First-principles data

* CsCl-type CoSi, +3.6% equibiaxial strain in (111): PBE mean density of states in a window of roughly ±0.2 eV centred on EF 0.830 states/eV per atom, mean Fermi speed 2.420 10⁵ m/s, spin polarization P close to the Fermi level -58.77 %, maximum spin magnetic moment on a single atom 0.620 μ_B, energy difference ΔE with respect to the unstrained lattice 23.52 meV per atom, mean in-plane stress σ∥ (positive = tensile) 9.707 GPa
* cubic perovskite SrNbO3, -1% equibiaxial strain in (001): r²SCAN mean density of states in a window of roughly ±0.2 eV centred on EF 0.238 states/eV per atom, energy difference ΔE with respect to the unstrained lattice 3.468 meV per atom, mean in-plane stress σ∥ (positive = tensile) -4.124 GPa
* HfSeTe (P3m1), uniaxially strained by +3% along [11-20]: PBE+D3(BJ) mean density of states in a window of roughly ±0.2 eV centred on EF 0.215 states/eV per atom, energy difference ΔE with respect to the unstrained lattice 6.468 meV per atom, uniaxial normal stress (compression negative) 2.474 GPa
* Mo4TiN5 (R-3m), in the Zr4TiN5 lattice: PBEsol mean density of states in a window of roughly ±0.2 eV centred on EF 0.650 states/eV per atom
* simple cubic Sb, under an applied pressure of 4.5 GPa: r²SCAN mean density of states in a window of roughly ±0.2 eV centred on EF 0.438 states/eV per atom, mean Fermi speed 16.57 10⁵ m/s
* Na2Ga2Se3Te (P3m1): PBE+D3(BJ) mean density of states in a window of roughly ±0.2 eV centred on EF 0.201 states/eV per atom
* SnBiF (P-6m2): r²SCAN mean density of states in a window of roughly ±0.2 eV centred on EF 0.433 states/eV per atom, mean Fermi speed 7.922 10⁵ m/s
* ScRuP (P-62m), -1% biaxial strain in the (0001) plane: LDA mean density of states in a window of roughly ±0.2 eV centred on EF 0.334 states/eV per atom
* NiCu3 (Pmmm): r²SCAN (remark: doubtful) mean density of states in a window of roughly ±0.2 eV centred on EF 0.497 states/eV per atom
* Pt2Pd2GeSi3 (Pm), -2.25% uniaxial strain along [010]: PBEsol mean density of states in a window of roughly ±0.2 eV centred on EF 0.288 states/eV per atom, energy difference ΔE with respect to the unstrained lattice 2.121 meV per atom, uniaxial normal stress (compression negative) -1.960 GPa
* WMoSi4 (C2/m), uniaxially strained by -2% along [100]: PBEsol (remark: doubtful: the average over energy may be far from the value at the Fermi level itself, and can even change the other way) mean density of states in a window of roughly ±0.2 eV centred on EF 0.081 states/eV per atom
* MgScGe2 (Amm2), -0.8% equibiaxial strain in (001): PBEsol mean density of states in a window of roughly ±0.2 eV centred on EF 0.446 states/eV per atom, mean Fermi speed 4.474 10⁵ m/s, energy difference ΔE with respect to the unstrained lattice 1.509 meV per atom, mean in-plane stress σ∥ (positive = tensile) -1.527 GPa
* In2AlBi3 (P3m1): r²SCAN (remark: doubtful) mean density of states in a window of roughly ±0.2 eV centred on EF 0.037 states/eV per atom
* rock-salt TiN (Fm-3m): PBE mean density of states in a window of roughly ±0.2 eV centred on EF 0.405 states/eV per atom, mean Fermi speed 7.293 10⁵ m/s
* Sn2S2SeTe (P3m1), shear strain of +3.38% between the [11-20] and [1-100] directions: LDA mean density of states in a window of roughly ±0.2 eV centred on EF 0.248 states/eV per atom
* L12 Pt3Sn: PBE mean density of states in a window of roughly ±0.2 eV centred on EF 0.298 states/eV per atom, mean Fermi speed 2.996 10⁵ m/s